Calculated properties

* PtIn2 [Fm-3m], Mo_Pt, on 1 of 8 sublattice sites: DFT (PBEsol) (remark: doubtful) density of electronic states g(E) within roughly 0.4 eV on either side of the Fermi level 0.426 states/eV per atom
* NiBiF5 [C2/c]: DFT (PBEsol) (remark: not the ground state) unit-cell parameter a 9.122 Å, b-axis length 6.622 Å, lattice parameter c 7.703 Å
* Sr2Pd4GeAs3 [C222], Ba_Sr, on 1 of 6 sublattice sites: r2SCAN meta-GGA density of electronic states g(E) within roughly 0.4 eV on either side of the Fermi level 0.495 states/eV per atom
* InAl6Sb7 [R3m], Ga substituting for In, 1 in 4: SG4 substitutional energy -0.2 eV
* Ga8TeSe5S2 [Pm], Pb_Ga (site 1 of 8), on 1 of 32 sublattice sites: PBEsol+D3 (remark: doubtful: it includes the strain energy of another functional's geometry) substitutional energy 1.7 eV
* CsKCl2F2 [I4mm], neutral V_Cs, 30-atom host supercell: vdW-DF2 total spin magnetic moment of the cell 0.984 μ_B, maximum site-projected spin moment 0.101 μ_B
* Ru4CuAl5, film, in (110) orientation,, approximately 9 Å thick, {310} in cubic notation, with nickel replacing the outermost ruthenium: r2SCAN meta-GGA density of electronic states g(E) within roughly 0.2 eV on either side of the Fermi level 0.439 states/eV per atom
* FrAsH [C2/m], (010) surface, 11.5 Å film: r2SCAN meta-GGA E_surf 0.3 J m-2
* MgAg3Zn3 [P63/m]: DFT-LDA (remark: doubtful: it includes the strain energy of another functional's geometry) formation energy from the elements -0.1 eV atom⁻¹
* RbEuS2 [R-3m]: r2SCAN meta-GGA theoretical band gap 0.0 eV
* NiAu2Zn3 (101) [P4/mmm], d_slab = 8.6 Å: OFR2 theoretical band gap 0.0 eV
* Zr2Nb [P4/nmm], neutral Zr-on-Nb antisite, 24-atom cell, Nb-rich: HSE06 hybrid DFT (remark: doubtful: it includes the strain energy of another functional's geometry) formation energy E_f 0.2 eV
* TlNiGaF6 [P312]: HSE06 hybrid DFT theoretical max. energy gap near E_F 5.742 eV, theoretical occupied-unoccupied gap 5.742 eV, maximum site-projected spin moment 1.797 μ_B
* Mg2VRh5B2 [P4/mbm], neutral Vac_Rh (14-fold site), 40-atom host supercell: r2SCAN meta-GGA (remark: doubtful: a label or description may not fit the structure that was computed) density of electronic states g(E) within roughly 0.4 eV on either side of the Fermi level 0.361 states/eV per atom, spin polarization near the Fermi level 27.19 %, total spin magnetic moment of the cell 3.622 μ_B, maximum site-projected spin moment 1.129 μ_B
* AgInSe2O8 [C2/m], N substituting for O (site 2 of 3), 1 in 32: RS-DDH theoretical max. energy gap near E_F 3.381 eV, theoretical occupied-unoccupied gap 3.381 eV, total spin magnetic moment of the cell 1 μ_B, maximum site-projected spin moment 0.509 μ_B
* CsGeBiBr6 [P312]: HSE06 hybrid DFT unit-cell parameter a 7.369 Å, lattice parameter c 8.180 Å